[transition-state theory on optB88-vdW//r2SCAN+rVV10 (no better than guessing on published processes)] clean ruthenium (0001) versus OH-terminated amorphous HfO₂ (6.7 OH/nm²), initial uptake of tricarbonyl(trimethylenemethane)ruthenium after the inhibitor (dimethylamino)trimethylsilane (100 Pa; a full layer wherever it stays), under 10 Pa of precursor (remark: r2SCAN+rVV10 missed its lab check on sticking probabilities; first steps on ideal surfaces, not a film's selectivity; one patch of a glass that a learned potential made; the limits are for a further step that takes 1 s or no time; this approach missed its lab check on selectivity; uptake on HfO2 is rough; uptake on Ru(0001) is rough): lower bound on log10(r_uptake on Ru(0001) / r_uptake on HfO₂) at 150 °C = 7.9, lower bound on log10(r_uptake on Ru(0001) / r_uptake on HfO₂) at 250 °C = 6.4, upper bound on log10 of the uptake-rate ratio, Ru(0001) to HfO₂, at 150 °C = 9.6, upper bound on log10 of the uptake-rate ratio, Ru(0001) to HfO₂, at 250 °C = 10.2